DFT results

r²SCAN gives tetragonal CsBa₂GeO₄F (I4/mcm) a high-frequency dielectric constant ε∞ of 3.26, a lowest optical phonon frequency at Γ of 57 cm^-1 and a wavenumber of the highest vibrational mode at the Brillouin zone center with TO–LO splitting of 742 cm^-1.